Simulation summary

Calculations on Ga₅As₄Sb (space group R3m) ([0001] axis strained uniaxially by +2.4%) with DFT-PBEsol yield a volume of 24 Å3/atom.

Calculations on HfTiNbN₃ (hafnium titanium niobium nitride) (space group Imm2) with vdW-DF-C09 yield a density of electronic states g(E) within roughly 0.2 eV on either side of the Fermi level of 0.363 states/eV per atom.

With DFT-PBEsol, we obtain for bcc Mo a density of electronic states g(E) within roughly 0.2 eV on either side of the Fermi level of 0.618 states/eV per atom, a Fermi-surface average of v_F of 8.010 10⁵ m/s, a shear modulus (VRH average) of 127.0 GPa, a Young's modulus (Voigt–Reuss–Hill average) of 330.8 GPa, an elastic constant C11 of 491.9 GPa and an elastic constant C12 of 172.4 GPa. In experiments on it, the shear modulus is 120 GPa (bcc), the Young's modulus is 317 GPa (bcc, 294 K), the C11 is 469 GPa (bcc (A2)) and the C12 is 176 GPa (bcc, single crystal, 298 K).

Calculations on Co9S8 (space group Fm-3m) (+2% biaxial strain in the (001) plane) with DFT (LDA) yield a density of electronic states g(E) within roughly 0.4 eV on either side of the Fermi level of 0.455 states/eV per atom.

Calculations on Fe₂PtPd intermetallic (space group I4/mmm) with PET-OMat-S (machine-learned potential) (remark: without LO-TO splitting) yield a highest-frequency Γ mode without LO–TO splitting of 227 cm⁻¹.

Calculations on SnPbZrNbO6 (space group Imm2) (+1.5% uniaxial strain along [100]) with DFT (r2SCAN) yield a density of electronic states g(E) within roughly 0.2 eV on either side of the Fermi level of 0.251 states/eV per atom, an energy relative to the unstrained structure of 0.926 meV per atom and a uniaxial normal stress (compression negative) of 1.562 GPa.

Calculations on Nb₃WO₈ (niobium tungsten oxide) (space group Cmmm) (P = 12 GPa) with rSCAN yield a calculated band gap E_g of 0.0 eV.

Calculations on CsInS₂ (cesium indium sulfide) (space group I4̄2d) with DFT (LDA) (remark: doubtful: it includes the strain energy of another functional's geometry) yield a formation energy of -1.1 eV per atom.